Task: estimate the DD-RSH-CAM result for CsHBr2 (I4/mcm) (using the TlHBr2 cell parameters).
Answer: calculated lowest direct bandgap 7.659 eV

Q: What does DFT (PBEsol) give for MgHfO3 (R-3) (remark: doubtful)?
A: The hole eff. mass (directional harmonic avg.) is 2.082 m0.